DFT results

V2AlC MAX phase in P63/mmc by HSE06 => density of electronic states g(E) within roughly 0.2 eV on either side of the Fermi level 0.398 states/eV per atom
triclinic NiCo₃Ti₂SiGe₃ in P1, +2% [100] uniaxial strain by PBEsol => density of electronic states g(E) within roughly 0.2 eV on either side of the Fermi level 0.782 states/eV per atom, E_strained − E_unstrained 3.424 meV per atom, axial stress under uniaxial loading (tensile positive) 3.934 GPa
monoclinic Ga₅N₂As₂Sb in Cm by WC => density of electronic states g(E) within roughly 0.2 eV on either side of the Fermi level 0.096 states/eV per atom
Hf2NbGe2 in P4/mbm by BEEF-vdW => density of electronic states g(E) within roughly 0.2 eV on either side of the Fermi level 0.442 states/eV per atom
trigonal Ag₂YbLiSb₂ in P-3m1, under biaxial strain of -3% in the (0001) plane by r²SCAN (remark: doubtful: the average over energy may be far from the value at the Fermi level itself, and can even change the other way) => density of electronic states g(E) within roughly 0.2 eV on either side of the Fermi level 1.115 states/eV per atom
rhombohedral HfNi in R-3m by WC => density of electronic states g(E) within roughly 0.2 eV on either side of the Fermi level 0.667 states/eV per atom, ⟨v_F⟩ 4.582 10⁵ m/s
hexagonal FeY₆As₂ in P-62m by PBEsol => density of electronic states g(E) within roughly 0.2 eV on either side of the Fermi level 1.083 states/eV per atom, maximum local spin moment 0.543 μ_B, magnetocrystalline anisotropy per atom (positive favours an easy axis over an easy plane) 0.003 meV per atom, volumetric magnetocrystalline anisotropy K_mc (positive for easy axis, negative for easy plane) 0.023 MJ/m³, orbital magnetic moment of the most magnetic element 0.025 μ_B, spin polarization near the Fermi level 1.58 %
monoclinic SnCu₂Pd₂ in C2/m, +3% biaxial (001) strain at constant perpendicular cell length by r²SCAN => density of electronic states g(E) within roughly 0.2 eV on either side of the Fermi level 0.387 states/eV per atom, E_strained − E_unstrained 24.55 meV per atom, direction-averaged in-plane stress σ_ip (positive for tension) 8.422 GPa
hexagonal ordered YTe₀.₅S₀.₅ in P6₃/mmc by AM05 => density of electronic states g(E) within roughly 0.2 eV on either side of the Fermi level 0.285 states/eV per atom
tetragonal Ru₄WTi₅ in P4/mmm, under 4 GPa by r²SCAN => density of electronic states g(E) within roughly 0.2 eV on either side of the Fermi level 0.408 states/eV per atom
Hf2RhCu3Al2 in P3m1 by r2SCAN+rVV10 => density of electronic states g(E) within roughly 0.2 eV on either side of the Fermi level 0.456 states/eV per atom
orthorhombic WV₂C₂ in Cmc2₁ by PBEsol => density of electronic states g(E) within roughly 0.2 eV on either side of the Fermi level 0.553 states/eV per atom
Sc2Rh4ZnAl in P4/mmm by rev-vdW-DF2 => density of electronic states g(E) within roughly 0.2 eV on either side of the Fermi level 0.329 states/eV per atom
trigonal ZrNb₂SeTe₅ in P3m1 by LDA => density of electronic states g(E) within roughly 0.2 eV on either side of the Fermi level 0.666 states/eV per atom
orthorhombic AlCuNi in Imma, under 3 GPa by rVV10 => density of electronic states g(E) within roughly 0.2 eV on either side of the Fermi level 0.512 states/eV per atom
monoclinic Ti₂HfSe₆ in C2/m, under biaxial strain of -2.4% in the (001) plane by PBEsol => density of electronic states g(E) within roughly 0.2 eV on either side of the Fermi level 0.479 states/eV per atom, E_strained − E_unstrained 6.427 meV per atom, direction-averaged in-plane stress σ_ip (positive for tension) -1.818 GPa
trigonal ordered Zr₀.₇₅Ti₀.₂₅As in P3m1 by LDA+SOC => density of electronic states g(E) within roughly 0.2 eV on either side of the Fermi level 0.365 states/eV per atom
tetragonal InSnO₄ in I-4m2 by WC => density of electronic states g(E) within roughly 0.2 eV on either side of the Fermi level 1.161 states/eV per atom
hexagonal niobium disilicide, under biaxial strain of +3% in the (10-10) plane by LDA => density of electronic states g(E) within roughly 0.2 eV on either side of the Fermi level 0.417 states/eV per atom
orthorhombic AlHf₃P in Cmcm by r²SCAN => density of electronic states g(E) within roughly 0.2 eV on either side of the Fermi level 0.624 states/eV per atom, isotropic shear modulus μ (Hill approximation) 59.03 GPa, isotropic Young's modulus in the Voigt–Reuss–Hill (VRH) scheme 153.3 GPa, Hill-averaged Poisson ratio 0.298, polycrystalline longitudinal sound velocity 4.534 km/s, isotropic aggregate V_S 2.430 km/s
tetragonal Zn₃Au₄Mn in I4/mmm by PBEsol => density of electronic states g(E) within roughly 0.2 eV on either side of the Fermi level 0.271 states/eV per atom, spin polarization near the Fermi level -1.93 %, maximum local spin moment 3.767 μ_B, magnetocrystalline anisotropy per atom (positive favours an easy axis over an easy plane) -0.223 meV per atom, volumetric magnetocrystalline anisotropy K_mc (positive for easy axis, negative for easy plane) -2.318 MJ/m³, orbital magnetic moment of the most magnetic element -0.015 μ_B
monoclinic Lu₃S₄ in C2/m by PBEsol+SOC => density of electronic states g(E) within roughly 0.2 eV on either side of the Fermi level 0.239 states/eV per atom
tetragonal MoHf₄N₄ in I4/m by PBEsol => density of electronic states g(E) within roughly 0.2 eV on either side of the Fermi level 0.213 states/eV per atom, isotropic shear modulus μ (Hill approximation) 156.8 GPa, isotropic Young's modulus in the Voigt–Reuss–Hill (VRH) scheme 391.9 GPa, elastic stiffness coefficient c11 494.9 GPa, elastic stiffness coefficient c12 196.3 GPa, elastic stiffness coefficient c13 96.35 GPa
hexagonal Pb₃Au₂ in P6₃/mmc, under biaxial strain of -0.5% in the (0001) plane by LAK => density of electronic states g(E) within roughly 0.2 eV on either side of the Fermi level 0.468 states/eV per atom
trigonal Al₂FeHf₄O in P-3m1 by r²SCAN => density of electronic states g(E) within roughly 0.2 eV on either side of the Fermi level 0.559 states/eV per atom, spin polarization near the Fermi level 13.61 %, maximum local spin moment 2.062 μ_B
tetragonal Rh₅MgP in P4/mmm, using the MgPt₅P cell parameters by r²SCAN => density of electronic states g(E) within roughly 0.2 eV on either side of the Fermi level 0.976 states/eV per atom
cubic Ir₂AlHf in Fm-3m by HSE06 => density of electronic states g(E) within roughly 0.2 eV on either side of the Fermi level 0.721 states/eV per atom, ⟨v_F⟩ 4.009 10⁵ m/s
ScHfIrCo in F-43m, +2% biaxial strain in the (110) plane, other dimensions held by PBEsol => density of electronic states g(E) within roughly 0.2 eV on either side of the Fermi level 0.577 states/eV per atom, ⟨v_F⟩ 3.655 10⁵ m/s, spin polarization near the Fermi level 14.63 %, maximum local spin moment 1.006 μ_B, magnetocrystalline anisotropy per atom (positive favours an easy axis over an easy plane) 0.013 meV per atom, volumetric magnetocrystalline anisotropy K_mc (positive for easy axis, negative for easy plane) 0.123 MJ/m³
monoclinic In₂CuAu₂ in C2/m by MN15-L => density of electronic states g(E) within roughly 0.2 eV on either side of the Fermi level 0.281 states/eV per atom
BaCuGa3 in I4mm by PBEsol => density of electronic states g(E) within roughly 0.2 eV on either side of the Fermi level 0.418 states/eV per atom
monoclinic TiHf₂Se₄Te₂ in C2/m by r2SCAN+rVV10 => density of electronic states g(E) within roughly 0.2 eV on either side of the Fermi level 0.225 states/eV per atom
monoclinic RhAgSi₂ in P2₁/m by r²SCAN => density of electronic states g(E) within roughly 0.2 eV on either side of the Fermi level 0.256 states/eV per atom